Simulation summary

1. clean α-Al₂O₃(0001) surface, ordered monolayer of the carboxylic acid C12H22O2 (R-COOH → RCOO* + H*, R = undec-10-enyl, H* on a surface anion), surface density 3.41 molecules per nm², 2 in each cell: r2SCAN+rVV10 on rev-vdW-DF2 geometries (remark: not checked against measurements) per-molecule reaction energy ΔE_r (from the uncoated surface and gaseous reactant, ΔE_r < 0 favorable) -3.17 eV
2. reaction Rh(acac)(CO)* → Rh(acac)* + CO* on Al/Rh-terminated RhAl(110), acac: acetylacetonate: optB88-vdW//rev-vdW-DF2 (remark: the same calculation in rev-vdW-DF2 missed its lab check; an earlier saddle may be higher) activation barrier relative to the adsorbed reactant 0.46 eV